Simulation summary

O6Pb3Sn (R-3) | MACE-MPA-0 (machine-learned potential) | Hill shear modulus: 48.90 GPa | E_Hill: 124.9 GPa | second-order elastic constant C11: 180.1 GPa | second-order elastic constant C12: 83.42 GPa | second-order elastic constant C13: 46.28 GPa | second-order elastic constant C33: 143.0 GPa
ScGaN2 (R-3m), +2% uniaxial strain along [0001] | TM | volume: 10.6 Å³ per atom
GaInPSb (Pmm2), +1% biaxial strain in the (100) plane | GGA-PBEsol (remark: without LO-TO splitting) | ω_max(Γ): 296 cm⁻¹
Nb2V2Au3 (P3m1) | r²SCAN (remark: not the ground state; doubtful) | density of states N(E) averaged over approximately EF ± 0.4 eV: 0.914 states/eV per atom | electron spin polarization in an energy window around EF: 2.78 % | maximum phonon frequency at Γ (simulation cell): 257.7 cm⁻¹
Ag2AuMg4 (R-3m) | r2SCAN+SOC | volume: 19.5 Å³ per atom
Cu2O2Sr (I4_1/amd), +2% uniaxial strain along [001] | rigid-ion Morse (force field) (remark: doubtful: it relaxed to a cell whose proportions differ from the given one's by over 8%) | strain energy per atom: 2.620 meV atom⁻¹ | uniaxial stress (tension positive): 2.998 GPa
BMg2N3Zn (P6_3/mmc) | PET-OMat-S (machine-learned potential) (remark: without LO-TO splitting) | ω_max(Γ): 1830 cm⁻¹
F6In2RbY (R3), at 6 GPa | PET-OMat-S (machine-learned potential) | volume: 17.9 Å³ per atom
Ca2SSe (P4/mmm), +0.75% biaxial strain in the (001) plane | GGA-PBEsol | strain energy per atom: 1.119 meV atom⁻¹ | mean in-plane stress (negative in compression): 1.013 GPa
Br6KPb2Tl (R3) | r2SCAN+rVV10 | calculated bandgap: 2.95 eV
Si3Sn (Fmm2) | GGA-PBEsol | ΘD (elastic): 365.9 K
In5AlSb6 (P3m1) | optB88-vdW (remark: doubtful: it includes the strain energy of another functional's geometry) | E_f: -0.10 eV atom⁻¹
MoRuTi2 (Fm-3m) | vdW-DF-C09 (remark: without LO-TO splitting) | ω_max(Γ): 274 cm⁻¹
AlGa3S6 (P1) | PET-OMat-S+D3(BJ) (machine-learned potential) | incompressibility: 38 GPa
HfO8Si2Ti (C222), -2.25% uniaxial strain along [010] | r2SCAN+D3(BJ)-ATM | volume: 10.5 Å³ per atom
Ca3Ag2Ge (P4/mmm) | MACE-MPA-0 (machine-learned potential) | incompressibility: 36 GPa
AgRb2Sb (Cmcm) | vdW-DF-cx | E_f: -0.44 eV atom⁻¹
BiNa2SeTe3Y (Pm) | PET-MAD-S 1.6 (machine-learned potential) | E_f: -1.19 eV atom⁻¹
HfTi2V6Mn3 (Immm), -3.6% biaxial strain in the (001) plane | GGA-PBEsol | density of states N(E) averaged over approximately EF ± 0.4 eV: 1.014 states/eV per atom | strain energy per atom: 37.86 meV atom⁻¹ | mean in-plane stress (negative in compression): -13.03 GPa
CdCsKS2 (P3m1) | HSE | calculated bandgap: 1.50 eV
NaHgSbSe4 (I-4) | GAM (remark: doubtful) | orientationally averaged electronic relative permittivity εr,∞: 5.988 | direction-averaged n(0): 2.447
Al5As4Sb (I-4m2) | PET-OMAD-S (machine-learned potential) | E_f: -0.35 eV atom⁻¹
In2S3Se3Y2 (Cm) | BEEF-vdW | E_f: -1.29 eV atom⁻¹
CuPdZr (I4mm) | PET-MAD-S 1.6 (machine-learned potential) | E_f: -0.49 eV atom⁻¹
Cd2Sn2AsBiSb2 (C2) | GGA-PBEsol | E_f: 0.02 eV atom⁻¹
Sr2CaAl (P4mm) | MACE-MPA-0 (machine-learned potential) | lowest optical phonon frequency at Γ (imaginary shown as negative): 61.19 cm⁻¹
L12 TiAl3 (Pm-3m), -0.5% uniaxial strain along [110] | GGA-PBEsol | lowest optical phonon frequency at Γ (imaginary shown as negative): 262.2 cm⁻¹
Be4OSe3 (P-43m), -2% uniaxial strain along [110] | r²SCAN | volume: 13.9 Å³ per atom
InN (F-43m), +2% uniaxial strain along [110] | PET-MAD-S 1.6 (machine-learned potential) | strain energy per atom: 2.535 meV atom⁻¹ | uniaxial stress (tension positive): 2.673 GPa
A15 IrMo3 | r2SCAN+rVV10 (remark: doubtful: it includes the strain energy of another functional's geometry) | E_f: -0.10 eV atom⁻¹
Ca3AlO (Pm-3m) | vdW-DF-C09 | density of states N(E) averaged over approximately EF ± 0.2 eV: 0.727 states/eV per atom
Ga2SeTe (P-6m2), +1.2% uniaxial strain along [11-20] | HSE06+D3 | c: 16.62 angstrom | crystal density: 5.132 g cm⁻³ | average distance from each atom to its closest neighbor: 2.506 angstrom | minimum distance from Se to its nearest neighbors: 2.506 angstrom | distance from Se to its farthest first-shell neighbor: 2.519 angstrom | mean lateral strain ε_lat: -0.282 %